{"compound": "glassy InGaZnO4", "system": "O atom (of a hydroxyl; neighbours Ga at 1.89 Å (which has 5 O), In at 2.09 Å (5 O); H at 1.013 Å; 1.01 Å from the defect) at an O vacancy holding two H (charge +2; as one H on metal and a hydroxyl; the missing O was bonded to 2 In and 1 Zn; nearest metals In at 2.0 Å, In at 2.3 Å, Zn at 2.7 Å, Ga at 3.4 Å and Ga at 3.6 Å)", "method": "r2SCAN meta-GGA", "remark": "such values missed their lab check; a learned potential made the glass; the structure isn't a minimum in HSE06; the sign means little, as η is near 1", "nuclear quadrupole coupling constant C_Q of ¹⁷O [MHz]": 3.77, "EFG tensor asymmetry": 0.91}